formula & case & method & remark & result \\
\hline
wurtzite AlN co-doped with Si on 8.33% of cation sites and C on 8.33% of anion sites & zero stress, one Al44Si4C4N44 special quasirandom structure (SQS) & HSE06 on r2SCAN+rVV10 geometries & this method missed its lab check & calculated band gap Eg (counting any defect levels) 4.92 eV \\
wurtzite-type GaN with gadolinium substituted on 33.3% of the cation sites & (0001) thin film, +2% epitaxial strain, one Ga32Gd16N48 SQS supercell, lowest unconstrained path found for ferroelectric switching of 48 f.u. & HSE06 on r2SCAN+rVV10 geometries & 4f levels left out & calculated band gap Eg (at the transition state) 2.47 eV \\
antipolar Pbca-ZrO2 with 12.5% of the host cations replaced by aluminum and 3.12% of the oxygen sites left vacant to compensate & in-plane lattice fixed to the polar phase's (001) plane at +2% biaxial strain, most stable orientation of this phase, one Zr28Al4O62 special quasirandom structure & PBEsol & not checked against measurements & calculated band gap Eg (counting any defect levels) 3.34 eV \\
wurtzite-type AlN with zinc substituted on 12.5% and tin on 12.5% of the cation sites & zero stress, single Al36Zn6Sn6N48 SQS, lowest-energy unconstrained switching path found, 48 f.u. reversed & HSE06 on r2SCAN+rVV10 geometries & - & calculated band gap Eg (at the transition state) 2.51 eV \\